Computed values

- chalcopyrite GaCuTe2, temperature: 300, carriers: holes, doping: 19: phonons at Γ and the response to a field (r2SCAN+rVV10) static permittivity, as AMSET was given it 13.3, polar phonon's effective energy 25 meV
- orthorhombic AlKSb4 [Pnma, No. 62], temperature: 600, bands: hse06, carriers: electrons, doping: 19: phonons at Γ and the response to a field (r2SCAN+rVV10) static permittivity, as AMSET was given it 13.0, polar phonon's effective energy 17 meV
- orthorhombic Ga3Te2Se [Cmcm, No. 63], temperature: 900, bands: hse06, carriers: electrons, doping: 19: phonons at Γ and the response to a field (r2SCAN+rVV10) static permittivity, as AMSET was given it 9.7, polar phonon's effective energy 27 meV
- monoclinic ZnCd2HgSb4 [Pc, No. 7]: phonons at Γ and the response to a field (r2SCAN) static permittivity, as AMSET was given it 36.5, polar phonon's effective energy 8 meV